First-principles data

Calculations on the surface step CCHCHCHC* + O* → CCHCCHC* + OH* on the (0001) face of ruthenium with rev-vdW-DF2 (remark: the barrier may be too low, as DFT didn't follow the whole path) yield a transition-state C–H bond length for the bond being broken of 1.80 Å, a H-O bond length in the transition state (forming bond) of 1.06 Å, an imaginary frequency of the transition state (magnitude, rigid slab) of 46 cm⁻¹, a Q_ads^TS (Bader, net) of -1.70 e and a change in forward activation energy on including zero-point energy of -0.15 eV.
With rev-vdW-DF2, we obtain for the reaction CHCCHCHCC* + O* → CCCHCHCC* + OH* on Mo(111) a transition-state C–H bond length for the bond being broken of 1.42 Å, a H-O bond length in the transition state (forming bond) of 1.29 Å, an imaginary frequency of the transition state (magnitude, rigid slab) of 1542 cm⁻¹, a Q_ads^TS (Bader, net) of -3.72 e and a change in forward activation energy on including zero-point energy of -0.09 eV.